Simulation summary

We ran DFT-LDA on an ultrathin sheet of InSe (space group R3m) (2 layers) and found that its VBM depth below vacuum is 5.8 eV.